YCuTe2 [C2/m, #12] was studied in the study of doping limits (r2SCAN+rVV10, against HSE06's band edges), where its p-type doping limit above the valence-band top equals -0.38 eV and its n-type doping limit below the conduction-band bottom equals 0.68 eV.
Within the study of doping limits (r2SCAN+rVV10, against HSE06's band edges), monoclinic GeP is found to have a p-type doping limit above the valence-band top of -0.34 eV and a n-type doping limit below the conduction-band bottom of 0.13 eV.
Within the study of doping limits (r2SCAN+rVV10, against HSE06's band edges), Mg2InSbN4 [Pc, #7] is found to have a p-type doping limit above the valence-band top of 1.46 eV and a n-type doping limit below the conduction-band bottom of 0.112 eV.
Within the study of doping limits (r2SCAN, against HSE06's band edges), NaBi3O4Br2 [Cmcm, #63] is found to have a p-type doping limit above the valence-band top of 1.43 eV and a n-type doping limit below the conduction-band bottom of 0.31 eV.